Computed values

With r2SCAN+U, we obtain for monoclinic SnFe10Pb3O20 (C2/m) a maximum local magnetic moment of 3.96 μ_B, a μ_0M_s of 0.00 T and an energy advantage of parallel spin alignment over the best alternative arrangement of -254 meV per magnetic atom.

In experiments on CaZrO3 (Pnma), the formation enthalpy is -1765.2 kJ/mol (298 K). With r2SCAN+rVV10, we obtain for orthorhombic calcium zirconate (Cmcm) a formation energy per atom of -3.61 eV atom⁻¹.